Relaxed structures from a DFT study of interstitial H at the perfect screw dislocation in GaAs (F-43m)

They can include metastable forms and reference structures, such as a clean host or a free molecule. Learned potentials proposed many of the starting structures, and made any amorphous part.

The defect in the dipole's cell (As288Ga288H, charge +1), relaxed in r2SCAN:
577
Lattice="21.2493 -19.6576 2.0034 20.655 19.6576 -2.0062 0 0 16.0337" pbc="T T T"
Ga 30.104 10.238 -0.967
As 13.835 9.358 -0.775
Ga 13.835 6.899 -0.688
As 27.771 9.478 -0.742
Ga 16.15 10.184 -0.61
Ga 23.12 10.265 -0.561
As 16.147 12.641 -0.589
Ga 25.43 13.561 -0.595
As 18.509 6.122 -0.502
As 25.456 6.19 -0.537
Ga 20.816 6.966 -0.478
As 20.809 9.42 -0.53
As 23.115 12.72 -0.51
Ga 18.459 13.479 -0.489
Ga 25.465 3.739 -0.363
As 18.437 15.933 -0.352
As 23.166 2.887 -0.292
Ga 18.537 3.67 -0.349
Ga 20.739 16.786 -0.31
As 20.652 19.235 -0.058
Ga 16.432 0.377 -0.038
Ga 23.194 0.438 -0.02
Ga 40.71 0.4 -0.008
Ga 5.795 0.481 0.109
As 25.687 -3.669 0.41
Ga 14.125 -2.958 0.386
As 5.69 2.919 0.384
Ga 35.994 3.628 0.43
Ga 27.994 -2.823 0.507
Ga 29.935 0.592 0.526
As 33.687 2.771 0.623
Ga 8.006 3.69 0.621
As 11.856 -3.885 0.695
As 8.01 6.156 0.735
As 30.406 -6.952 0.842
Ga 11.813 -6.299 0.774
Ga 31.282 6.964 0.909
As 10.336 9.393 0.98
As 31.291 9.418 0.985
As 9.46 -6.967 1.121
Ga 10.329 6.932 1.063
Ga 32.723 -6.167 1.177
As 32.714 -3.692 1.246
As 28.936 6.266 1.239
Ga 12.669 10.159 1.196
As 12.728 2.781 1.332
Ga 28.951 3.846 1.339
Ga 26.606 10.298 1.3
As 15.016 6.089 1.362
As 17.322 9.379 1.412
As 24.291 9.463 1.43
As 26.614 12.753 1.365
Ga 14.987 13.439 1.411
Ga 7.045 -2.769 1.524
Ga 15.03 3.632 1.52
As 21.984 6.16 1.539
Ga 17.328 6.923 1.474
Ga 24.29 7.009 1.469
Ga 19.634 10.218 1.471
As 19.626 12.673 1.51
Ga 21.935 13.516 1.516
As 4.744 -3.639 1.578
Ga 35.044 -2.937 1.555
As 26.665 2.907 1.62
As 10.719 -0.571 1.662
As 19.706 2.85 1.697
Ga 22.002 3.706 1.689
As 21.904 15.968 1.665
As 34.985 -0.49 1.928
Ga 12.952 0.367 1.922
As 17.498 -0.455 2.039
As 24.331 -0.4 2.026
Ga 2.279 0.437 1.99
Ga 19.785 0.405 1.997
Ga 26.594 0.439 1.972
Ga 37.283 0.377 1.998
As 6.967 -0.335 2.09
As 20.006 -16.809 2.281
Ga 22.311 -15.957 2.301
As 22.191 -3.697 2.303
Ga 17.57 -2.907 2.284
Ga 24.488 -2.842 2.347
As 22.283 -13.503 2.442
As 19.92 -6.99 2.447
As 15.27 -3.754 2.409
As 37.19 2.817 2.375
Ga 4.535 3.726 2.404
Ga 17.634 -12.739 2.49
Ga 24.595 -12.668 2.518
As 17.622 -10.283 2.543
As 24.592 -10.209 2.55
Ga 19.935 -9.446 2.494
Ga 15.281 -6.207 2.542
Ga 22.229 -6.15 2.454
As 15.317 -13.572 2.59
As 26.908 -6.912 2.612
As 29.26 -3.627 2.623
Ga 10.615 -2.916 2.614
Ga 26.905 -9.37 2.683
As 9.178 3.008 2.723
Ga 12.968 -9.476 2.759
As 12.97 -7.028 2.775
Ga 29.237 -6.105 2.785
Ga 32.485 3.675 2.757
As 32.482 6.129 2.841
Ga 29.975 0.672 3.028
Ga 30.111 10.257 3.042
Ga 9.082 0.604 3.068
As 11.524 6.101 3.135
As 33.928 -7.05 3.171
Ga 8.289 -6.096 3.19
Ga 11.525 3.635 3.232
As 13.84 9.356 3.246
Ga 31.578 -2.933 3.295
As 30.135 3.072 3.318
Ga 13.844 6.901 3.328
Ga 27.764 7.045 3.281
As 27.777 9.49 3.276
As 8.317 -3.628 3.362
Ga 16.155 10.18 3.401
Ga 23.114 10.26 3.448
As 16.155 12.635 3.426
Ga 25.424 13.552 3.412
As 36.234 -3.764 3.539
As 18.498 6.115 3.507
As 25.461 6.199 3.467
Ga 20.807 6.963 3.529
As 20.803 9.417 3.479
As 23.11 12.714 3.498
Ga 18.464 13.477 3.524
Ga 3.55 -2.834 3.641
As 16.215 2.811 3.591
Ga 25.477 3.746 3.59
Ga 38.535 -2.911 3.676
As 23.181 2.893 3.713
Ga 18.522 3.66 3.661
As 18.443 15.931 3.664
Ga 20.742 16.788 3.705
As 38.494 -0.459 3.938
As 3.392 -0.395 3.975
As 20.959 -0.423 4.024
As 27.894 -0.326 3.975
Ga 16.263 0.373 3.981
Ga 23.23 0.447 4.003
Ga 33.952 0.376 4.029
Ga 40.778 0.402 3.994
As 20.671 19.236 3.978
As 13.938 -0.484 4.077
Ga 5.659 0.437 4.066
As 31.715 -0.577 4.231
As 23.481 -16.774 4.282
Ga 18.842 -15.994 4.322
As 18.737 -3.727 4.303
Ga 21.035 -2.874 4.278
Ga 18.763 -6.181 4.446
As 25.693 -3.644 4.405
Ga 14.081 -2.927 4.394
As 5.711 2.903 4.392
Ga 36.022 3.642 4.445
As 18.808 -13.54 4.471
As 25.761 -13.478 4.528
Ga 21.12 -12.698 4.457
As 21.107 -10.241 4.5
Ga 23.421 -9.404 4.538
As 16.455 -7.02 4.532
As 23.41 -6.945 4.481
Ga 27.994 -2.775 4.471
Ga 14.157 -12.75 4.641
Ga 16.463 -9.472 4.565
Ga 25.724 -6.106 4.571
As 33.717 2.788 4.62
Ga 28.075 -12.662 4.7
As 14.15 -10.302 4.714
As 28.075 -10.209 4.707
As 11.747 -3.662 4.682
Ga 7.998 3.827 4.68
As 30.411 -6.977 4.844
Ga 11.762 -6.145 4.775
As 7.987 6.248 4.757
Ga 30.402 -9.435 4.932
Ga 31.289 6.964 4.91
As 10.339 9.402 4.988
As 31.291 9.418 4.99
As 9.452 -6.94 5.138
Ga 10.332 6.945 5.068
Ga 32.768 -6.315 5.163
As 32.818 -3.895 5.21
Ga 12.674 10.151 5.226
Ga 28.92 3.812 5.338
As 28.948 6.245 5.256
Ga 26.599 10.294 5.312
As 12.721 2.732 5.373
As 15.01 6.072 5.381
As 17.321 9.374 5.426
As 24.286 9.457 5.439
As 26.599 12.744 5.38
Ga 14.992 13.43 5.425
Ga 7.062 -2.81 5.501
Ga 15.026 3.608 5.543
As 21.98 6.161 5.545
Ga 17.323 6.916 5.487
Ga 24.287 7.004 5.474
Ga 19.634 10.217 5.483
As 19.63 12.673 5.524
Ga 21.941 13.52 5.527
As 4.747 -3.653 5.582
Ga 35.089 -2.966 5.556
As 26.641 2.945 5.622
Ga 9.043 0.552 5.674
As 19.706 2.852 5.7
Ga 22.002 3.709 5.687
As 21.915 15.975 5.676
As 35.164 -0.512 5.912
Ga 26.703 0.505 5.922
As 17.503 -0.46 5.986
As 6.832 -0.39 6.022
As 24.426 -0.383 6.033
Ga 2.302 0.438 6.04
Ga 19.783 0.404 5.972
Ga 37.408 0.375 5.996
Ga 12.851 0.327 6.139
As 20.018 -16.81 6.29
Ga 22.318 -15.961 6.308
As 22.211 -3.683 6.316
Ga 17.564 -2.908 6.28
As 15.265 -3.759 6.391
Ga 24.514 -2.833 6.357
As 37.211 2.807 6.381
Ga 4.536 3.725 6.388
As 22.29 -13.506 6.451
Ga 17.642 -12.729 6.501
Ga 24.6 -12.668 6.528
Ga 19.942 -9.437 6.506
As 19.929 -6.981 6.461
Ga 15.281 -6.212 6.537
Ga 22.24 -6.14 6.464
As 15.327 -13.562 6.607
As 17.628 -10.274 6.557
As 24.588 -10.214 6.557
As 26.898 -6.939 6.611
As 29.217 -3.674 6.59
Ga 12.967 -9.473 6.734
Ga 26.906 -9.398 6.684
As 12.963 -7.022 6.723
As 9.171 2.866 6.655
Ga 32.52 3.661 6.74
Ga 29.22 -6.14 6.78
Ga 10.612 -3.016 6.829
As 31.757 -0.65 6.769
As 32.47 6.117 6.847
Ga 31.564 -3.085 7.102
As 10.697 -0.592 7.088
As 11.507 6.1 7.14
Ga 30.104 10.241 7.051
As 33.934 -7.066 7.212
Ga 8.267 -6.105 7.212
Ga 11.479 3.637 7.208
As 30.145 3.009 7.305
Ga 13.836 6.891 7.342
Ga 27.76 7.035 7.289
As 13.838 9.346 7.267
As 27.772 9.477 7.283
As 8.273 -3.65 7.403
Ga 16.152 10.177 7.415
As 16.152 12.632 7.443
Ga 25.429 13.561 7.428
Ga 29.892 0.64 7.536
As 18.507 6.124 7.518
As 25.455 6.198 7.477
Ga 20.814 6.969 7.54
As 20.807 9.422 7.491
Ga 23.119 10.265 7.458
As 23.114 12.72 7.511
Ga 18.461 13.474 7.536
As 36.24 -3.776 7.561
Ga 3.564 -2.825 7.648
As 16.241 2.815 7.609
Ga 25.456 3.75 7.613
Ga 38.537 -2.917 7.692
As 23.167 2.89 7.717
Ga 18.536 3.673 7.669
As 18.441 15.927 7.679
Ga 20.741 16.784 7.715
Ga 33.875 0.334 7.869
As 38.507 -0.468 7.975
As 3.493 -0.383 8.004
As 20.943 -0.419 8.021
Ga 16.428 0.38 7.982
Ga 23.235 0.443 7.99
Ga 40.773 0.401 8.017
As 20.664 19.232 7.984
As 14.188 -0.506 8.063
As 27.815 -0.405 8.057
Ga 5.795 0.481 8.129
As 23.481 -16.771 8.297
Ga 18.854 -15.99 8.333
As 18.727 -3.72 8.308
Ga 21.029 -2.87 8.283
As 25.704 -3.658 8.415
Ga 14.124 -2.956 8.404
As 5.691 2.92 8.402
Ga 35.996 3.602 8.442
As 18.814 -13.538 8.48
As 25.765 -13.478 8.54
Ga 21.124 -12.698 8.464
As 21.11 -10.243 8.508
Ga 23.423 -9.406 8.548
As 16.443 -7.014 8.541
As 23.412 -6.949 8.49
Ga 18.755 -6.176 8.454
Ga 28.034 -2.866 8.519
Ga 16.453 -9.47 8.575
Ga 25.727 -6.12 8.576
As 33.677 2.732 8.616
Ga 8.006 3.692 8.639
Ga 14.147 -12.74 8.651
Ga 28.071 -12.642 8.744
As 14.13 -10.28 8.721
As 28.073 -10.194 8.732
As 11.855 -3.883 8.713
As 30.404 -6.967 8.849
Ga 11.812 -6.297 8.792
As 8.01 6.159 8.752
Ga 30.405 -9.428 8.943
Ga 31.288 6.953 8.924
As 10.333 9.399 8.998
As 31.288 9.408 9.001
As 9.46 -6.965 9.14
Ga 10.329 6.937 9.081
Ga 32.739 -6.224 9.152
As 32.744 -3.778 9.183
Ga 12.66 10.181 9.225
As 28.948 6.222 9.255
Ga 26.609 10.289 9.325
As 12.728 2.783 9.351
Ga 28.903 3.79 9.363
As 15.015 6.091 9.392
As 17.322 9.379 9.438
As 24.291 9.46 9.449
As 26.615 12.747 9.387
Ga 14.976 13.451 9.43
Ga 35.051 -2.944 9.541
Ga 7.044 -2.768 9.545
Ga 15.029 3.633 9.543
Ga 17.328 6.924 9.497
Ga 24.289 7.007 9.489
Ga 19.633 10.218 9.493
As 19.624 12.672 9.536
Ga 21.933 13.515 9.538
As 4.742 -3.639 9.601
As 26.624 2.93 9.633
As 21.983 6.159 9.556
As 10.715 -0.57 9.68
As 19.707 2.849 9.711
Ga 22.003 3.706 9.703
As 21.902 15.967 9.691
As 35.022 -0.499 9.875
Ga 12.948 0.368 9.94
As 24.39 -0.4 10.04
Ga 2.287 0.437 10.02
Ga 19.792 0.403 10.007
Ga 37.309 0.358 9.979
Ga 26.647 0.5 9.999
As 17.503 -0.456 10.052
As 6.964 -0.334 10.112
As 20.019 -16.809 10.305
Ga 22.319 -15.954 10.322
As 22.207 -3.691 10.319
Ga 17.571 -2.907 10.3
As 15.271 -3.756 10.425
Ga 24.513 -2.851 10.366
As 37.181 2.797 10.392
Ga 4.538 3.728 10.424
As 22.286 -13.502 10.462
Ga 17.63 -12.746 10.507
Ga 24.597 -12.668 10.536
Ga 19.936 -9.447 10.511
As 19.925 -6.99 10.464
Ga 22.235 -6.148 10.47
As 15.312 -13.591 10.606
As 17.621 -10.288 10.561
As 24.59 -10.211 10.567
As 26.901 -6.92 10.625
Ga 15.28 -6.209 10.559
As 29.238 -3.657 10.627
Ga 10.614 -2.915 10.633
Ga 26.902 -9.375 10.698
As 31.728 -0.472 10.75
As 9.178 3.011 10.741
Ga 12.966 -9.481 10.777
As 12.969 -7.032 10.792
Ga 29.23 -6.125 10.795
Ga 32.477 3.636 10.767
As 32.463 6.098 10.857
Ga 31.552 -2.874 11.098
Ga 9.081 0.606 11.087
Ga 30.109 10.245 11.06
As 33.91 -7.021 11.2
Ga 8.289 -6.098 11.209
Ga 11.525 3.64 11.25
As 11.522 6.107 11.153
As 30.107 3.015 11.341
Ga 27.776 7.004 11.312
As 13.83 9.38 11.273
As 27.782 9.459 11.293
As 8.316 -3.629 11.38
Ga 13.839 6.918 11.352
Ga 16.15 10.192 11.422
As 16.141 12.648 11.448
Ga 25.425 13.552 11.428
As 18.5 6.112 11.525
As 25.459 6.195 11.488
Ga 20.808 6.96 11.549
As 20.804 9.414 11.497
Ga 23.115 10.257 11.466
As 23.112 12.711 11.516
Ga 18.454 13.483 11.545
As 36.208 -3.752 11.559
Ga 29.883 0.639 11.617
As 16.217 2.808 11.608
Ga 25.461 3.748 11.641
Ga 38.513 -2.911 11.696
Ga 3.547 -2.833 11.663
As 23.172 2.885 11.729
Ga 18.525 3.658 11.678
As 18.424 15.937 11.685
Ga 20.727 16.788 11.725
Ga 33.758 0.36 11.894
As 38.455 -0.461 11.965
As 3.393 -0.395 12.005
As 20.967 -0.429 12.029
Ga 16.264 0.37 11.994
Ga 23.242 0.438 12.013
Ga 40.748 0.397 12.022
As 20.647 19.236 12.003
As 13.938 -0.486 12.092
As 27.784 -0.394 12.081
Ga 5.66 0.438 12.09
As 23.484 -16.773 12.303
Ga 18.831 -16 12.339
As 18.738 -3.732 12.318
Ga 21.037 -2.879 12.293
As 25.692 -3.66 12.435
Ga 14.079 -2.93 12.41
As 5.714 2.906 12.411
As 18.802 -13.546 12.489
As 25.764 -13.475 12.546
Ga 21.115 -12.702 12.475
As 21.103 -10.246 12.518
As 16.451 -7.029 12.548
As 23.405 -6.952 12.5
Ga 18.76 -6.187 12.462
Ga 28.013 -2.852 12.529
Ga 35.972 3.607 12.459
Ga 16.455 -9.484 12.582
Ga 23.417 -9.41 12.556
Ga 25.72 -6.121 12.592
Ga 14.143 -12.773 12.657
Ga 28.078 -12.655 12.718
As 14.141 -10.321 12.73
As 28.078 -10.201 12.725
As 11.746 -3.666 12.698
As 33.654 2.752 12.654
Ga 8.001 3.832 12.698
Ga 11.759 -6.151 12.792
As 7.99 6.255 12.775
Ga 30.404 -9.418 12.95
As 30.404 -6.956 12.861
Ga 31.278 6.94 12.938
As 10.336 9.419 13.005
As 31.286 9.399 13.007
Ga 10.335 6.958 13.085
As 9.451 -6.95 13.155
Ga 32.73 -6.183 13.154
As 32.734 -3.727 13.162
Ga 12.655 10.218 13.236
As 28.951 6.181 13.29
Ga 26.601 10.289 13.322
As 12.722 2.731 13.388
As 15.011 6.072 13.393
As 17.321 9.376 13.439
As 26.601 12.739 13.392
Ga 14.969 13.463 13.439
Ga 7.063 -2.81 13.518
Ga 28.92 3.731 13.452
Ga 17.324 6.917 13.503
Ga 24.287 7 13.5
As 24.288 9.453 13.455
Ga 19.634 10.217 13.498
As 19.629 12.674 13.537
Ga 21.94 13.52 13.541
As 4.748 -3.654 13.6
Ga 35.037 -2.921 13.56
Ga 15.028 3.607 13.558
As 21.982 6.156 13.562
Ga 9.046 0.554 13.692
As 19.707 2.847 13.716
As 26.617 2.924 13.659
Ga 22.004 3.704 13.712
As 21.913 15.975 13.688
As 34.969 -0.472 13.876
As 17.502 -0.465 13.995
As 6.837 -0.39 14.041
H 31.579 -0.076 13.979
Ga 19.782 0.399 13.978
Ga 37.269 0.368 13.983
Ga 26.646 0.494 14.035
As 24.381 -0.396 14.064
Ga 2.285 0.438 14.062
Ga 12.854 0.326 14.155
As 20.007 -16.813 14.308
Ga 22.311 -15.964 14.325
As 22.202 -3.693 14.335
Ga 17.561 -2.913 14.293
As 15.263 -3.765 14.405
Ga 24.504 -2.843 14.384
As 37.179 2.805 14.397
Ga 4.534 3.726 14.404
As 22.287 -13.509 14.467
Ga 17.623 -12.746 14.517
Ga 24.598 -12.669 14.545
Ga 19.932 -9.447 14.523
As 19.922 -6.991 14.478
Ga 22.232 -6.15 14.483
As 15.306 -13.588 14.623
As 17.618 -10.288 14.574
As 24.588 -10.214 14.575
As 26.898 -6.936 14.635
Ga 15.277 -6.219 14.553
As 29.223 -3.661 14.649
Ga 26.907 -9.395 14.702
As 12.959 -7.032 14.738
As 9.173 2.867 14.672
Ga 12.96 -9.486 14.751
Ga 29.22 -6.127 14.806
Ga 10.613 -3.017 14.844
Ga 32.419 3.63 14.814
As 32.456 6.096 14.875
As 10.7 -0.592 15.104
As 33.893 -6.973 15.221
Ga 8.268 -6.108 15.226
Ga 31.565 -3.001 15.151
Ga 11.481 3.639 15.222
As 11.507 6.102 15.153
Ga 27.758 7.037 15.298
As 8.275 -3.653 15.418
As 31.697 -0.578 15.404
As 30.115 2.85 15.403
As 36.199 -3.739 15.571
As 16.242 2.811 15.622
Ga 38.505 -2.903 15.708
Ga 3.562 -2.825 15.661
As 38.414 -0.454 15.976
As 3.492 -0.383 16.015
As 20.912 -0.425 16.037
Ga 33.88 0.368 15.983
As 14.192 -0.508 16.078
As 27.776 -0.397 16.067
As 23.477 -16.77 16.313
Ga 18.83 -15.999 16.345
As 18.719 -3.726 16.324
Ga 21.018 -2.875 16.299
As 18.803 -13.546 16.494
Ga 21.115 -12.704 16.478
As 21.105 -10.249 16.525
As 23.405 -6.957 16.509
Ga 18.748 -6.182 16.47
As 25.765 -13.476 16.557
Ga 16.445 -9.477 16.591
Ga 23.418 -9.412 16.564
As 16.437 -7.02 16.558
Ga 25.718 -6.124 16.599
Ga 14.13 -12.755 16.668
As 14.123 -10.291 16.737
Ga 28.072 -12.638 16.762
As 28.076 -10.188 16.752
Ga 30.407 -9.418 16.965
